crystal	space group	system	functional	result
HfN4Nb2W	Pmm2	-	HSE06	density of states within about 0.2 eV of the Fermi level 0.087 states/eV per atom
AlPd	Pm-3m	in the PdCu lattice	LDA	density of states within about 0.2 eV of the Fermi level 0.293 states/eV per atom; mean Fermi velocity 10.76 10⁵ m/s
MoNbSi4	C2/m	-	r²SCAN+D3(BJ)-ATM	density of states within about 0.2 eV of the Fermi level 0.263 states/eV per atom
InMg2Y3	P4/mmm	in the Y3Ag2In lattice	PBEsol	density of states within about 0.2 eV of the Fermi level 0.996 states/eV per atom; Drude plasma energy (mean over directions) 3.003 eV; Drude plasma energy (in the basal plane) 2.938 eV; Drude plasma energy (along c) 3.130 eV; resistivity times mean free path, ρλ (mean over directions) 14.96 10⁻¹⁶ Ω m²; resistivity times mean free path, ρλ (in the basal plane) 15.26 10⁻¹⁶ Ω m²